Calculated properties

w-aluminum nitride, complex of Li incorporated on the Al sublattice and interstitial H, q = +1, point group Cs by r2SCAN meta-GGA (remark: the ground state's spin is unsure) => bond length r(H–N) in the defect centre 1.017 Å, H···N distance from the defect H atom to the nearest acceptor it points toward 2.407 Å, bond length r(Li–H) in the defect centre 1.903 Å, net integrated spin magnetization 2 Bohr magnetons